- ZnGa2SnP4 (I-4): r2SCAN bulk modulus 81 GPa
- Ti2Co2GeTe (I-42d): r2SCAN bulk modulus 158 GPa